Computed values

4H-SiC in P63mc, Li on Si's site, 4H polytype, quasi-cubic (k) Si site, charge -3, no free-carrier scattering, 1e20 defects/cm³ | r2SCAN + T-matrix and Boltzmann transport (remark: this method missed its lab check on dopants that give free carriers; the defect's scattering is probably a little low) | average inverse phonon lifetime due to defects at 2 THz: 0.18 ns⁻¹ | average inverse phonon lifetime due to defects at 3 THz: 0.85 ns⁻¹ | average inverse phonon lifetime due to defects at 4 THz: 2.6 ns⁻¹ | average inverse phonon lifetime due to defects at 6 THz: 13 ns⁻¹ | average inverse phonon lifetime due to defects at 8 THz: 58 ns⁻¹ | average inverse phonon lifetime due to defects at 12 THz: 69 ns⁻¹